Calculated properties

Calculations on a neutral Te-on-S antisite in Zn4SSeTe2 [I-4] (32-atom cell, from the pure elements) with PET-MAD-S 1.6 (machine-learned potential) yield a defect formation energy of 0.93 eV.
Calculations on the (010) face of AlGePt4Sc2 [Amm2, no. 38] (3.5-Å-thick slab) with r2SCAN+SOC (remark: doubtful) yield a near-Fermi-level density of states (DOS, window half-width ≈ 0.2 eV) of 0.469 states/eV per atom.